Calculated properties

Compound & Space group & Case & Theory & Remark & Result \\
\hline
hydroxylated α-Al$_{2}$O$_{3}$(0001) with a bridging OH density of 15.3 nm⁻² & - & band of the bend of OH bonded to two Al (the 4th highest in wavenumber of 4 such; 3 modes per cell) at the reacting site after the step O-H* + Hf(MeCp)2Me(OMe) → O-Hf(MeCp)2(OMe)* + CH4, slab model with a cell area of 1.4 nm² & r2SCAN+rVV10 & the product may have lower forms; less sure, as it couples to atoms that were held & share of the named motion in the band 27 % \\
ordered Hf$_{0.5}$Zr$_{0.5}$O$_{2}$ & P$\bar{1}$ & interstitial lithium atom, ordered alloy, chemical potentials referenced to the elemental phases & rev-vdW-DF2 with HSE06 band edges & a lower state may be missing; not checked against measurements & formation energy with Fermi level in mid gap -1.11 eV; most stable charge with Fermi level in mid gap 1 e \\
AlMeCl2 adsorbed on bare Mo(110) & - & coverage 0.89 per nm², reacted: split into AlCH3 (on Mo) and 2 × Cl (on Mo), 2 Al-Cl bonds opened & r2SCAN+rVV10 & this method missed its lab check; counts from the monomer, though the vapour can be largely dimers; other products may be lower & reactive adsorption energy from the gas (negative if exothermic) -3.77 eV \\
N on O's site in amorphous In-Ga oxide (In:Ga = 3:1) & - & at an O site originally bonded to In at 2.06 Å, In at 2.07 Å, In at 2.10 Å & HSE06 (relaxed in HSE06) & a learned potential made the glass; not checked against measurements, and a related check on crystals missed; one site in one model & reaction energy of filling the O vacancy (negative if favourable) (from ½N2, charge +2 when empty and -1 when filled, Fermi level at the conduction band minimum) 2.31 eV \\
OsO⁻ + Cl dissociation channel of electron attachment to an isolated OsOCl molecule & - & - & PBE0-D3(BJ)//ωB97X-D3(BJ) & not checked against measurements & thermochemical threshold energy at 0 K 2.57 eV \\
a-HfO$_{2}$ surface, OH coverage 6.7 nm⁻² & - & etch step *Hf + *OH + HF(g) → *Hf-F + H2O(g) (HF turning OH into H2O), in-plane supercell area: 1.19 nm2 & r2SCAN+rVV10 & not checked against measurements; a better way to the gas may need less; one patch of a glass that a learned potential made; other bonds change too & overall barrier (largest rise from any state to a later one, desorption included) 0.97 eV \\
clean Cu(111) & - & reaction [C5H4N]* + Ru(dmbd)(CO)3 → [C5H4N]Ru(dmbd)(CO)2* + CO (Ru(dmbd)(CO)3 = tricarbonyl(2,3-dimethylbutadiene)ruthenium) at a full inhibitor layer of pyridine (bound by pyridine → C5H4N* + ½ H2; 4.7 per nm²), in-plane cell area 1.48 nm², pressure of the gas 10 Pa & transition-state theory on rev-vdW-DF2//r2SCAN+rVV10 & not checked against measurements; from a constrained structure, not a true saddle; with estimated vibrations & Arrhenius activation energy of the reaction from the adsorbed state (250 °C) 2.92 eV; log10 of the rate constant of the reaction from the adsorbed state in s⁻¹ (250 °C) -17.1; log10 of the reaction probability per collision (250 °C) -32.3 \\
Co(C$_{2}$H$_{4}$)$_{2}$(g) dissociating to Co(C$_{2}$H$_{4}$)(g) and C$_{2}$H$_{4}$(g) & - & - & B2GP-PLYP-D3(BJ)//ωB97X-D3(BJ) & not checked against measurements; a ground state's spin is unsure & bond dissociation energy at 0 K 1.55 eV \\
aqueous cleavage of the Si-O bond of Si(CH3)3-OSi(CH3)2(OSi(CH3)3) by acid hydrolysis with H3O⁺ & - & reactants plus 3 explicit H2O, etchant conc. 1 M, direct non-adduct route & r2SCAN-D4/SMD//B3LYP-D4 & this method missed its lab check; probably too high, as the hydronium must stay beside the bond & Gibbs energy barrier at 25 °C (largest rise from the reactants or any minimum reached first) 94.7 kJ/mol; log10 of the Eyring rate per bond in s⁻¹ (25 °C, 1 mol/L of etchant) -3.8 \\
interstitial O in non-crystalline In-Zn oxide of metal ratio In:Zn = 1:3 & - & charge 0, as a peroxide ion, with O bonded to Zn at 1.94 Å, Zn at 2.08 Å, Zn at 2.15 Å, and O bonded to Zn at 1.99 Å, Zn at 2.14 Å, Zn at 2.29 Å & r²SCAN & a learned potential made the glass & O-O bond length 1.475 Å; highest harmonic wavenumber of the defect's atoms, with the host held 878 cm-1; mean Bader charge of that O -0.71 e \\
amorphous mixed oxide of indium, gallium and zinc in the atomic proportions 2:3:1 & - & O atom (bonded to 2 In and 2 Zn; 3.77 Å from the defect) at an O vacancy holding two H (charge +2; as one H on metal and a hydroxyl; the missing O was bonded to 2 In, 1 Ga and 1 Zn; nearest metals Ga at 1.8 Å, In at 2.2 Å, Zn at 2.5 Å, In at 2.5 Å and In at 3.6 Å) & r²SCAN & such values missed their lab check; a learned potential made the glass & quadrupole coupling C_Q of ¹⁷O -1.43 MHz; field-gradient asymmetry η 0.49 \\
SiCl$_{4}$ on rutile TiO$_{2}$(110) with a fluorinated surface of 5.2 terminal and 5.2 bridging F per nm² & - & non-dissociative adsorption, θ = 0.87 nm⁻² & RPA+rSE@PBEsol//r2SCAN+rVV10 & not checked against measurements; depends on the slab's thickness; the surface is metastable, as it has a lower form & adsorption energy (negative if bound) -0.39 eV \\
LiMgPdSn & F$\bar{4}$3m & structure optimized with r2SCAN & HSE & - & mean Fermi velocity 11.7 ×10⁵ m/s \\
wurtzite zinc oxide & P6$_{3}$mc & complex formed by a copper substitutional on zinc and a nitrogen substitutional on oxygen, charge +2, spin 1, about Cs symmetry, nucleus: O with 4 Zn at 1.94 to 1.97 Å, 2.89 Å from the atom with the most spin, mean of 2 alike & HSE & - & net p spin on the atom (in its PAW sphere) 0.009 electrons \\
amorphous mixed oxide of indium, gallium and zinc in the atomic proportions 2:2:1 & - & O atom (bonded to 3 In and 1 Zn; to 3 In without the defect; 3.36 Å from the defect) at interstitial H (charge -1; as a hydroxyl; nearest metals Zn at 2.4 Å, Zn at 2.5 Å, In at 2.8 Å, In at 2.9 Å and In at 2.9 Å) & HSE06 on r2SCAN geometries & such values missed their lab check; a learned potential made the glass; metals trap two of the electrons, and in HSE06 such forms are almost never as stable as charge +1; includes a lasting rearrangement of the glass & quadrupole coupling C_Q of ¹⁷O 3.13 MHz \\
the reaction Si3H8* → SiH3SiHSiH3* + H* on Ru/Si-terminated CsCl-type RuSi(110) precovered with 1.2 dmbd per nm² & - & 1.7 nm² cell, dmbd: 2,3-dimethylbutadiene & harmonic transition-state theory on r2SCAN+rVV10//rev-vdW-DF2 & the same calculation in rev-vdW-DF2 missed its lab check on clean surfaces' barriers; a bond is so stretched that an adsorbate may be little more than its pieces; an adsorbed state may be short-lived; the surface itself rearranges & log10 of the backward rate constant in s⁻¹ (300 °C, per site at unit coverages) 9.7 \\
SiClF$_{3}$ adsorbed on Ti$_{5}$Si$_{3}$(0001) exposing both Si and Ti atoms & - & - & detailed balance with unit sticking on r2SCAN+rVV10//rev-vdW-DF2 & the same calculation in rev-vdW-DF2 missed its lab check on binding energies; run without spin, with rev-vdW-DF2's change with spin added; the program warned about an electronic state; some starts fell apart, so it may be short-lived & log10 of the desorption rate constant in s⁻¹ (200 °C) -3.5; log10 of the desorption rate constant in s⁻¹ (300 °C) 0.0; log10 of the desorption rate constant in s⁻¹ (400 °C) 2.5 \\
bare TiN(100) & - & reaction [C2H3O2]* + Mo(NtBu)2(NMe2)2 → NMe2* + [C2H3O2]Mo(NtBu)2(NMe2)* (Mo(NtBu)2(NMe2)2 = bis(tert-butylimido)bis(dimethylamido)molybdenum) at a full inhibitor layer of acetic acid (bound by AcOH → C2H3O2* + ½ H2; 5.6 per nm²), 1.78 nm² cell, gas at 10 Pa & transition-state theory on r2SCAN+rVV10 & not checked against measurements; from a constrained structure, not a true saddle; with estimated vibrations & log10 of the reaction probability per collision (250 °C) -43.2 \\
Ru(EtCp)(dmpd) adsorbed on Ru(10-15) precovered with 11.8 H per nm² & - & 1.69 nm² cell, dmpd: 2,4-dimethylpentadienyl & rev-vdW-DF2 & this method missed its lab check on clean surfaces & adsorption energy (negative if bound) -2.80 eV; change in adsorption energy from the clean surface (positive if weaker) 1.32 eV \\
CCHCHCCHO* + O* → CCHCHCCO* + OH* step on the (211) surface of Rh & - & - & rev-vdW-DF2 & this method missed its lab check & activation barrier from the separately adsorbed reactants 1.49 eV \\
Ta(NH$_{3}$)F adsorbed on the N termination of epsilon-TaN(10$\bar{1}$1) & - & - & rev-vdW-DF2 & this method missed its lab check & formation energy (against Ta(s), HF(g), NH3(g) and H2(g)) -2.72 eV \\
gaseous OsOF⁺ & - & singlet, cation of: fluorooxoosmium & ωB97X-D3(BJ) & a ground state's spin is unsure & zero-point energy 0.129 eV \\
CF4 adsorbed on bare W(110) & - & coverage 0.88 per nm², intact & r2SCAN+rVV10 & this method missed its lab check & adsorption energy (negative if bound) -0.22 eV \\
Al in place of one Ti atom 2.2 Å below the Ti(0001) surface & - & - & BEEF-vdW on rescaled rev-vdW-DF2 geometries & the same calculation in rev-vdW-DF2 missed its lab check on pure metals; magnetic, but relaxed without spin & substitution energy (Al taken from solid Al, Ti returned to solid Ti) -0.84 eV; segregation energy (from the like site 4.5 Å deep, negative if this site is favored) 0.15 eV \\
AlMe2Cl adsorbed on Si0.5Ge0.5(100)-(2×1), with one Cl on each dimer atom & - & non-dissociative adsorption, θ = 0.82 nm⁻² & r2SCAN+rVV10 & not checked against measurements; one random arrangement of the alloy; at best metastable, as a reacted form is lower in r2SCAN+rVV10 & adsorption energy (against half a free [AlMe2Cl]2 molecule) 0.20 eV \\
freestanding ZrO$_{2}$ membrane with (001) faces and 6 cation layers, derived from the polar oIII polymorph (Pca2_1) & - & polar axis c, with 1 × (O added as a peroxide) on each face per 27 Å² cell, faces named by its polarization as cut & r2SCAN+rVV10 & not checked against measurements; the film left that phase as it relaxed, and what it became depends on the search & mean bond length of peroxide O bound to 2 cations (at the polarization's negative face) 2.24 Å; mean Bader charge of peroxide O bound to 2 cations (at the polarization's negative face) -0.70 e \\
amorphous Zr2Al2O7 & - & reaction Al-O + NH3 → Al-NH2 + H-O of one molecule with one Al-O bond, at one 1.79 Å bond picked for a low product, with the attacked Al bonded to 4 O, and the leaving O to 2 Al and 1 Zr at angles of 112° and 135° to the bond & transition-state theory on r2SCAN+rVV10 & not checked against measurements; a learned potential made the glass; other bonds change too; the search is unsure in glasses with a metal; includes the molecule's move from another atom, where it may react more easily; rough, as the saddle's unstable mode wasn't resolved; the attacked bond doesn't fully break; no tunnelling or back reaction & log10 of the rate constant in s⁻¹ (once the molecule is beside the bond, 400 °C) 6.7; log10 of the rate constant in s⁻¹ (once the molecule is beside the bond, 900 °C) 9.7 \\
hydroxylated (0001) surface of hexagonal La$_{2}$O$_{3}$ with 10.0 OH groups per nm² & - & inhibitor layer of aniline (bound by aniline + OH* → C6H6N* + H2O), 1.20 nm² periodic slab model & rev-vdW-DF2//r2SCAN+rVV10 & r2SCAN+rVV10 missed its lab check on layers' densities and losses; sensitive to the site; the full layer is unfavourable at 200 °C and 100 Pa; the slab has a lower form & saturation coverage (until sites run out or further molecules gain over 0.6 eV less than the first) 3.3 molecules per nm² \\
octafluorocyclobutane adsorbed on a free monolayer of MoS2, with one top S in 16 missing & - & coverage 0.72 per nm², intact & rev-vdW-DF2//r2SCAN+rVV10 & not checked against measurements & adsorption energy (negative if bound) -0.32 eV \\
InGaZnO$_{4}$ in a low-density amorphous state at 5.24 g/cm³ & - & O atom (bonded to 1 In, 1 Ga and 1 Zn at 1.81 to 2.06 Å), pristine, quenched model 6 & HSE06 on r2SCAN geometries & such values missed their lab check; a learned potential made the glass & quadrupole coupling C_Q of ¹⁷O 4.67 MHz \\
CHCHNH adsorbed on Al/Ni-terminated NiAl(110) & - & - & rev-vdW-DF2 & - & shortest bond from adsorbate C to surface Ni 2.00 Å; shortest bond from adsorbate C to surface Al 2.09 Å; shortest bond from adsorbate N to surface Al 1.91 Å; C-H bond length within the adsorbate 1.10 Å; C-C bond length within the adsorbate 1.41 Å; C-N bond length within the adsorbate 1.33 Å \\
oxygen vacancy in amorphous In–Ga–Zn–O (In:Ga:Zn = 1:3:2) & - & averaged across samples & HISS & a learned potential made the glass; not checked against measurements & transition level below conduction band (+2/0, between each charge's most stable site) 0.36 eV \\